Simulation summary

At the HSE level, copper on the zinc site neighboring nitrogen on the oxygen site in B4 ZnO (charge +2, spin 1, about Cs symmetry, nucleus: O with 4 Zn at 1.92 to 2.02 Å, 3.93 Å from the atom with the most spin) (remark: rough, as it's sensitive to the k-mesh) shows an isotropic ¹⁷O hyperfine coupling a of -1.33 MHz and an axial ¹⁷O hyperfine coupling b (A∥ = a + 2b) of -0.32 MHz. At the ωB97M(2) with measured sublimation enthalpies and rev-vdW-DF2's formation energy of the solid level, the reaction Ni(CH2CHCH2)2(g) + SiH3N(CH3)2(g) → NiSi(s) + 2 CH3CHCH2(g) + HN(CH3)2(g) (remark: the same calculation in ωB97M-V missed its lab check) shows a reaction enthalpy at 298 K of -1.36 eV. At the ωB97M-V//ωB97X-D3(BJ) level, the gas-phase dissociative ionization e⁻ + SiHMe3 → SiHMe2⁺ + CH3 + 2 e⁻ (remark: not checked against measurements) shows a thermochemical threshold energy at 0 K of 10.52 eV. According to B3LYP-D4/C-PCM, the second transition state for Si–O bond cleavage in the SiO2 cluster model Si(OH)3-OSi(OH)3 by H3PO4 and H3O⁺ in aqueous solution (3 further explicit waters, etchant at 1 mol/L, its parts already together, associative path; at this point: Si-O breaks and 2 H transfers) has a Si-O distance (bond to the leaving group) of 1.891 Å and a magnitude of the imaginary frequency of 534 cm-1. According to harmonic transition-state theory on RPBE//rev-vdW-DF2, the CHCHCHCHC* ⟶ CHCHCHC* + CH* dissociation on the mixed Ru/Si-terminated (110) facet of RuSi (CsCl type) (remark: a lower minimum than the products' lies just after the saddle) has a log10 of the backward rate constant in s⁻¹ (300 °C, per site at unit coverages) of 10.9. At the r2SCAN + transition-state theory with r2SCAN vibrations level, Cu3Al in No. 59 (stoichiometric, a < b) (remark: this method missed its lab check on diffusion in compounds; leaves out a mechanism that could be faster; a lower path may exist) shows a Arrhenius activation energy at 300 °C of the net-transport (not tracer) diffusivity of whole formula units (along a) of 2.21 eV, a log10 of the net-transport (not tracer) diffusivity of whole formula units in cm²/s at 100 °C (along a) of -30.8, a log10 of the net-transport (not tracer) diffusivity of whole formula units in cm²/s at 300 °C (along a) of -20.4, a log10 of the net-transport (not tracer) diffusivity of whole formula units in cm²/s at 400 °C (along a) of -17.5, a prefactor of the net-transport (not tracer) diffusivity of whole formula units (along a) of 0.1 cm²/s and an activation volume of the net-transport (not tracer) diffusivity of whole formula units (along a) of 0.89 atomic volumes. At the r2SCAN on r2SCAN+rVV10 geometries level, one triplet O2 molecule in hydrogenated amorphous silicon carbide (SiC:H) with 42% H (modelled as Si40C44H60) (remark: not checked against measurements; the glass is a bond-switching model; the search can miss sites where the gas takes an electron or reacts) shows a solution energy at the lowest site (from the free gas, negative if bound, median over 5 cells) of 0.10 eV. According to r2SCAN with spin–orbit coupling, HfMo2 in No. 227 (structure optimized with r2SCAN) has a ballistic conductance per area (across the (001) plane) of 0.610 ×10¹⁵ S/m², a ballistic conductance per area (across the (110) plane) of 0.618 ×10¹⁵ S/m² and a ballistic conductance per area (across the (111) plane) of 0.604 ×10¹⁵ S/m². At the PBE0-D3(BJ)/SMD//B3LYP-D4 level, Ge–O bond cleavage in Ge(OH)3-OGe(OH)3 (GeO2 cluster model) by HF2⁻ and NH4⁺ in aqueous solution (1 M pre-complexed etchant, +3 explicit H2O, associative route) (remark: this method missed its lab check; in ωB97M-V/SMD it lies below a neighboring minimum, so is no barrier from that side) shows a Gibbs energy of the second transition state relative to the separated reactants (H transfer, 25 °C) of 4.1 kJ/mol. At the r2SCAN + Boltzmann transport level, P-3m1 Pt2Al3(01-12) with one adsorbed C atom per cell (cell cross-section parallel to the surface: 151 Å²) (remark: this method missed its lab check on pure metals) shows a diffuseness 1 - p of electron scattering (share of drift momentum lost, 0 if specular) of 0.846, an added resistivity times thickness per surface of a thick film (averaged over current directions) of 24.43 μΩ cm nm, an added resistivity times thickness per surface of a thick film (current along [2-1-10]) of 20.27 μΩ cm nm, an added resistivity times thickness per surface of a thick film (current along [01-1-1]) of 28.58 μΩ cm nm, a diffuse-scattering cross-section per defect of 49.4 Å² and a rise in resistivity times thickness over the clean surface's, scaled to one defect per nm² of 14.26 μΩ cm nm. At the RPBE//rev-vdW-DF2 level, SiHN(C(CH3)(NCH3))(CH3) adsorbed on Si-terminated NiSi2(111) (remark: the same calculation in rev-vdW-DF2 missed its lab check) shows a formation energy (against CH4(g), NH3(g), SiH4(g) and H2(g)) of 5.18 eV. At the r²SCAN level, Pd on Al's site in α-Al2O3 in R-3c (in its lowest form at each charge) (remark: not checked against measurements) shows a transition level above valence band (+1/0) of 2.34 eV, a pressure coefficient of the transition level's height above the valence band (+1/0) of 12 meV/GPa and a pressure coefficient of the transition level's depth below the conduction band (+1/0) of 38 meV/GPa. At the r2SCAN+rVV10 level, the reaction SiH2Cl2(g) → SiH2Cl* + Cl* (dissociative adsorption) at two neighbouring top atoms (bare C and bare C) on otherwise H-covered 4H-SiC(000-1) (0.98 nm² supercell) (remark: this method missed its lab check on barriers; a barrierless path may exist; a spin crossing wasn't calculated; its electronic state is in doubt) shows an activation barrier (from the adsorbed state) of 0.42 eV, a transition-state energy (relative to the separated reactants) of 0.05 eV, a reverse barrier of 2.83 eV and an overall barrier (largest rise from any state to a later one) of 0.42 eV. At the r²SCAN level, ZrRhSn in No. 189 (structure optimized with r2SCAN) shows a ballistic conductance per area (across the (0001) plane) of 0.405 ×10¹⁵ S/m², a ballistic conductance per area (across the (10-10) plane) of 0.0691 ×10¹⁵ S/m², a ballistic conductance per area (across the (11-20) plane) of 0.0680 ×10¹⁵ S/m² and a ballistic conductance per area (across the (10-11) plane) of 0.352 ×10¹⁵ S/m². According to r²SCAN, Ga interstitial in hydrogenated amorphous silicon (a-Si:H, 10 at.% H) (q = +1, cell-to-cell mean) (remark: not checked against measurements; a learned potential made the glass; a saddle is unconfirmed; may be too low, as a lower state was found) has a barrier to migrate 10 Å from its lowest site of 2.36 eV. At the transition-state theory on r2SCAN+rVV10 level, the reaction Ru(tmm)(CO)3 → Ru(tmm)(CO)2* + CO* (Ru(tmm)(CO)3 = tricarbonyl(trimethylenemethane)ruthenium) at a full inhibitor layer of benzenethiol (bound by PhSH → C6H5S* + ½ H2; 2.8 per nm²), less one molecule per cell, on bare (100) face of TiN (1.78 nm² slab cell, gas phase at 10 Pa) (remark: not checked against measurements; a spectator ligand has slipped on or left its metal; an unconfirmed saddle; with estimated vibrations) shows a log10 of the reverse rate constant in s⁻¹ (250 °C) of -1.7. According to ωB97M-V//ωB97X-D3(BJ), the gas-phase dissociation B(allyl)Cl2⁻ → BCl2⁻ + allyl (remark: not checked against measurements) has a dissociation energy at 0 K of 2.82 eV. At the r2SCAN+rVV10//rev-vdW-DF2 level, the reaction CH3N* → CH3* + N* on Si-terminated ZrSi2(021) (axes c < a < b) (remark: not checked against measurements) shows a reaction energy (each species adsorbed separately) of -0.76 eV. According to ωB97M-V/SMD//B3LYP-D4, the aqueous cleavage of the Si-O bond of Si(CH3)3-OSi(OH)3 (a cluster model of a silylated oxide or low-k film) by HF with HCl (3 further explicit waters, etchant at 1 mol/L, its parts already together, direct path with no adduct) (remark: this method missed its lab check) has a Gibbs energy barrier at 25 °C (largest rise from the reactants or any minimum reached first) of 87.3 kJ/mol and a log10 of the Eyring rate per bond in s⁻¹ (25 °C, 1 mol/L of preassociated etchant) of -2.5. According to scalar-relativistic ωB97M-V, the thallium–lead neutral-atom pair in isolation (state: lowest found, energy reference: free atoms) (remark: not checked against measurements; lacks spin-orbit coupling, which matters here) has an interaction energy (2 Å apart) of 5.227 eV, an interaction energy (2.2 Å apart) of 1.528 eV, an interaction energy (2.4 Å apart) of -0.418 eV and an interaction energy (2.6 Å apart) of -1.266 eV. According to r2SCAN+rVV10, aniline adsorbed on hydroxylated monoclinic HfO2(-111), with 2.3 terminal OH and 2.3 bridging OH per nm² (not dissociated, surface concentration 0.76E14 cm-2) has a shortest bond from adsorbate N to surface Hf of 2.41 Å, a shortest hydrogen bond (N-H···O, from the adsorbate's H to the acceptor) of 1.93 Å, a largest change in C-N bond length on adsorption of 0.026 Å and a largest change in N-H bond length on adsorption of 0.022 Å. At the ωB97M-V//ωB97X-D3(BJ) level, the gas-phase ion-pair formation e⁻ + SiH(NH2)3 → Si(NH2)3⁺ + H⁻ + e⁻ (remark: not checked against measurements) shows a thermochemical threshold energy at 0 K of 8.55 eV. According to transition-state theory on r2SCAN+rVV10, the reaction O-AlMe(OiPr)* + O3 → O-Al(OiPr)(CH2-OOOH)* (oxidant's insertion; following O-H* + AlMe2(OiPr) → O-AlMe(OiPr)* + CH4; the grafted Al is bonded to one O and one OH of the surface) on α-cristobalite SiO2(101) with 4.9 single silanols per nm² (1.63 nm² cell) (remark: not checked against measurements; one determinant describes ozone poorly) has a log10 of the rate of crossing the barrier in s⁻¹ (from the gas at 1 Torr, per free site, 100 °C) of 1.3, a log10 of the rate of crossing the barrier in s⁻¹ (from the gas at 1 Torr, per free site, 200 °C) of 1.4, a log10 of the rate of crossing the barrier in s⁻¹ (from the gas at 1 Torr, per free site, 300 °C) of 1.5, a log10 of the rate of crossing the barrier in s⁻¹ (from the gas at 1 Torr, per free site, 400 °C) of 1.6, a log10 of the rate constant of crossing the barrier in s⁻¹ (from the adsorbed state, 100 °C) of 6.5 and a log10 of the rate constant of crossing the barrier in s⁻¹ (from the adsorbed state, 200 °C) of 7.7. According to detailed balance with unit sticking on optB88-vdW//rev-vdW-DF2, adsorbed CH3CH2CH3 on Rh(111) (remark: the same calculation in rev-vdW-DF2 missed its lab check on binding energies) has a log10 of the desorption rate constant in s⁻¹ (200 °C) of 10.1, a log10 of the desorption rate constant in s⁻¹ (300 °C) of 10.9 and a log10 of the desorption rate constant in s⁻¹ (400 °C) of 11.5. According to r²SCAN, vacancy-compensated La-doped Pca2₁ Hf0.5Zr0.5O2, La on 6.25% of cation sites and vacancies on 1.56% of O sites (-3% biaxial strain relative to the polar phase's (001) plane, lowest-energy orientation for this phase, one Hf15Zr15La2O63 SQS cell) (remark: not checked against measurements) has a shortest edge of the pseudocubic cell of 4.925 Å, a middle edge of the pseudocubic cell of 5.139 Å and a longest edge of the pseudocubic cell of 5.356 Å. At the r2SCAN+rVV10//rev-vdW-DF2 level, the cyclic surface species cyclo[C(CCH)CHCHCHCH] on the mixed aluminum/iridium-terminated IrAl(110) face (remark: the same calculation in rev-vdW-DF2 missed its lab check) shows a formation energy (against CH4(g) and H2(g)) of 8.55 eV. At the PBE0-D3(BJ)/SMD//B3LYP-D4 level, the aqueous cleavage of the Si-O bond of SiF3-OSiH3 (a cluster model of SiO2) by acid hydrolysis with H3O⁺ (3 further explicit waters, etchant at 1 mol/L, associative path) (remark: this method missed its lab check; probably too high, as the hydronium must stay beside the bond) shows a Gibbs energy of the third intermediate relative to the separated reactants (adduct, 25 °C) of 56.9 kJ/mol, a Gibbs energy of the fourth transition state relative to the separated reactants (Si-O breaks, 25 °C) of 65.9 kJ/mol and a Gibbs energy of the product complex relative to the separated reactants (25 °C) of 51.0 kJ/mol. According to rev-vdW-DF2, CHNH2* → NH2* + CH* on Cu(111) (remark: this method missed its lab check) has an activation barrier from the adsorbed reactant of 1.34 eV. At the r2SCAN + a Boltzmann size-effect model level, Pd5ZnP in No. 123 ((100) surface orientation, [010] transport direction, no grain boundaries, purely diffuse surface scattering) (remark: not checked against measurements; its bulk resistivity comes from a calculation that missed its lab check) shows a square-wire resistivity at 295 K (5 nm wide) of 42.1 μΩ cm, a square-wire resistivity at 295 K (10 nm wide) of 27.3 μΩ cm and a square-wire resistivity at 295 K (20 nm wide) of 19.8 μΩ cm. At the transition-state theory on PBE0-D3(BJ) level, the gas-phase reaction ReF6 + H2O → ReF5(OH) + HF (remark: not checked against measurements; spin-orbit coupling is treated only roughly; the barrier from the reactants' complex may be much higher) shows a log10 of the rate per molecule in s⁻¹ under 100 Pa of the co-reactant (200 °C) of -4.7, a log10 of the rate per molecule in s⁻¹ under 100 Pa of the co-reactant (300 °C) of -3.4 and a log10 of the rate per molecule in s⁻¹ under 100 Pa of the co-reactant (400 °C) of -2.6. According to r2SCAN+rVV10//rev-vdW-DF2, a (103)-oriented surface of MoSi2 in No. 139 (axes: 3.2 × 3.2 × 7.9 Å) (remark: not checked against measurements) has a work function of 4.65 eV. In the lab, MoSi2 (I4/mmm) shows a work function of 4.5 eV (approximate mid-value of reported values). At the r2SCAN+rVV10 level, Sb adatom on free-standing h-BN monolayer containing a four-atom nanopore (one N and its three nearest neighbours) with O in place of its 6 rim atoms (at the site where it adsorbs) shows a Bader charge of Sb of 0.04 e, a Hirshfeld moment of Sb of 2.82 μB, a net spin moment of 3 μB, a shortest Sb-O distance of 3.65 Å and a shortest Sb-B distance of 3.90 Å.